Computed values

Calculations on ZrSn2SeS5 (P3m1) with r2SCAN+rVV10 (remark: or more) yield a largest principal effective mass of holes of 50 m_0.
With r²SCAN, we obtain for monoclinic thallium indium sulfide (TlIn₅S₈) (Cm, No. 8) a largest principal effective mass of holes of 5.38 m_0, an energy separation between the highest and second-highest valence bands at the VBM k-point of 0.29 eV, a smallest splitting between the lowest and next conduction bands near the conduction band minimum of 0.54 eV and a smallest energy separation to the next band among states near the valence band maximum of 0.01 eV.
Calculations on 2H-copper scandium oxide with r²SCAN yield a largest principal effective mass of holes of 11.01 m_0, an energy separation between the highest and second-highest valence bands at the VBM k-point of 0.00 eV, a smallest splitting between the lowest and next conduction bands near the conduction band minimum of 0.38 eV, a smallest energy separation to the next band among states near the valence band maximum of 0.00 eV, a max(⟨me*⟩, ⟨mh*⟩) of 3.23 m_0 and a ⟨m*⟩(heavier carrier)/⟨m*⟩(lighter carrier) of 2.78.
Calculations on Ba2BiBr (R-3m) with r2SCAN+rVV10 yield a largest principal effective mass of holes of 2.40 m_0, an energy separation between the highest and second-highest valence bands at the VBM k-point of 0.00 eV, a smallest splitting between the lowest and next conduction bands near the conduction band minimum of 1.84 eV, a smallest energy separation to the next band among states near the valence band maximum of 0.00 eV and a limited density-of-states mass mde for electrons of 1.01 m_0.
With a calculation of effective masses (r2SCAN on HSE06+D3's structure, without spin-orbit coupling), we obtain for SnS2 (Pmmn) (remark: or more) a largest principal effective mass of holes of 50 m_0.
Calculations on NaSbS2 (Pm) with r²SCAN yield a largest principal effective mass of holes of 0.62 m_0, a hole DOS mass of 0.30 m_0, an energy separation between the highest and second-highest valence bands at the VBM k-point of 1.17 eV and a smallest energy separation to the next band among states near the valence band maximum of 1.03 eV.
With r²SCAN, we obtain for rhombohedral SnGeO₃ (R3̄, No. 148) a largest principal effective mass of holes of 0.92 m_0, an energy separation between the highest and second-highest valence bands at the VBM k-point of 2.19 eV, a smallest splitting between the lowest and next conduction bands near the conduction band minimum of 0.74 eV and a smallest energy separation to the next band among states near the valence band maximum of 2.00 eV.
Calculations on Cs2AgPBr6 (Fm-3m) with r2SCAN+rVV10 yield a largest principal effective mass of holes of 0.35 m_0, an energy separation between the highest and second-highest valence bands at the VBM k-point of 1.13 eV, a smallest splitting between the lowest and next conduction bands near the conduction band minimum of 2.37 eV, a smallest energy separation to the next band among states near the valence band maximum of 1.03 eV, a heaviest directional mass among electrons and holes of 0.35 m_0 and a DOS effective mass (electron or hole, whichever is larger) of 1.02 m_0.
With r2SCAN+rVV10, we obtain for rhombohedral sodium aluminum sulfide (NaAlS₂) (R3̄m, No. 166) a largest principal effective mass of holes of 11.62 m_0, an energy separation between the highest and second-highest valence bands at the VBM k-point of 0.49 eV, a min[E_CB2(k) − E_CB1(k)] for k near the CBM of 1.83 eV and a smallest energy separation to the next band among states near the valence band maximum of 0.00 eV.
With r2SCAN+rVV10, we obtain for tetragonal Rb₄BaAs₂Se (I4/mcm, No. 140) (remark: or more) a largest principal effective mass of holes of 50 m_0.
With r2SCAN+rVV10, we obtain for VOBr (Pmmn) a largest principal effective mass of holes of 33.44 m_0, an energy separation between the highest and second-highest valence bands at the VBM k-point of 0.24 eV, a smallest splitting between the lowest and next conduction bands near the conduction band minimum of 0.03 eV and a smallest energy separation to the next band among states near the valence band maximum of 0.00 eV.
With r2SCAN+rVV10, we obtain for tetragonal Sr₂ZnTeO₆ (I4/m, No. 87) a largest principal effective mass of holes of 2.48 m_0, an energy separation between the highest and second-highest valence bands at the VBM k-point of 0.26 eV, a min[E_CB2(k) − E_CB1(k)] for k near the CBM of 3.62 eV, a smallest energy separation to the next band among states near the valence band maximum of 0.00 eV, an absolute CBM offset between spin channels of 0.00 eV and a splitting between the spin-up and spin-down valence band maxima of 0.00 eV.
With r2SCAN+rVV10, we obtain for orthorhombic CsSnBr₂Cl (Pmc2₁, No. 26) a largest principal effective mass of holes of 0.19 m_0, an energy separation between the highest and second-highest valence bands at the VBM k-point of 1.74 eV, a smallest splitting between the lowest and next conduction bands near the conduction band minimum of 0.29 eV, a smallest energy separation to the next band among states near the valence band maximum of 1.61 eV, an absolute CBM offset between spin channels of 0.00 eV and a splitting between the spin-up and spin-down valence band maxima of 0.00 eV.
Calculations on alpha-germanium monotelluride (R3m, No. 160) with r2SCAN+rVV10 yield a largest principal effective mass of holes of 0.21 m_0, an energy separation between the highest and second-highest valence bands at the VBM k-point of 1.61 eV, a smallest splitting between the lowest and next conduction bands near the conduction band minimum of 0.23 eV, a smallest energy separation to the next band among states near the valence band maximum of 1.48 eV and a valence-band complexity factor of 11.4. In the lab, it shows a hole mass of 0.3 m_e (2e+20 carriers per cm³, density-of-states).
With r2SCAN+rVV10, we obtain for rhombohedral strontium gallium niobium oxide (Sr₂GaNbO₆) (R3̄m, No. 166) a largest principal effective mass of holes of 36.08 m_0, an energy separation between the highest and second-highest valence bands at the VBM k-point of 0.07 eV, a smallest splitting between the lowest and next conduction bands near the conduction band minimum of 0.14 eV, a smallest energy separation to the next band among states near the valence band maximum of 0.02 eV, an absolute CBM offset between spin channels of 0.00 eV and a splitting between the spin-up and spin-down valence band maxima of 0.00 eV.
With a calculation of effective masses (r2SCAN on HSE06's structure, without spin-orbit coupling), we obtain for Y2ZrMoO8 (P4/nbm) (remark: or more) a largest principal effective mass of holes of 50 m_0.